Simulation summary

bare Mo(110), surface Mo atom (bonded to H and 10 Mo; level with the adsorbate-free surface's top heavy atom; one of 3 alike) beside reacted SiH4 (split into SiH (on Mo) and 3 × H (on Mo)), coverage 0.89 per nm²
functional: r2SCAN on r2SCAN+rVV10 geometries
remark: other products may be lower
Bader charge of Mo (ground state): 0.08 e
Bader charge of Mo (with the core hole, counting its charge): -0.36 e

Si(100)-(2×1):F with F–Si–Si–F dimers, Mo atom (bonded to 2 O and 2 Cl) of intact adsorbed MoO2Cl2, coverage 0.85 per nm²
functional: r2SCAN on r2SCAN+rVV10 geometries
remark: a bond of the surface opens; less sure, as electrons probably drifted into a level that the hole pulls down
Bader charge of Mo (with the core hole, counting its charge): 1.68 e
adsorbate's gain of Bader electrons with the core hole (which overstates the charge transfer): 0.61

cubic TiRu (No. 221), Mo_Ru center
functional: r2SCAN
Bader charge of Mo: -0.85 e
magnetic moment of Mo: 0.0 μB
relaxation volume: 2.3 Å³
shortest Mo-Ti distance: 2.65 Å
shortest Mo-Ru distance: 3.09 Å

NH₂/NH-terminated β-Si₃N₄(0001) with 6.0 NH₂ nm⁻² and 6.0 NH nm⁻², Mo atom (in C10H24MoN3; bonded to 3 N, and to N of the surface) of the adsorbed product of the step N-H* + Mo(NtBu)2(NMe2)2 → N-Mo(NtBu)2(NMe2)* + HNMe2, coverage 0.67 per nm²
functional: r2SCAN on r2SCAN+rVV10 geometries
remark: the product may have lower forms
Bader charge of Mo (ground state): 2.24 e
Bader charge of Mo (with the core hole, counting its charge): 1.88 e
adsorbate's gain of Bader electrons with the core hole (which overstates the charge transfer): 0.33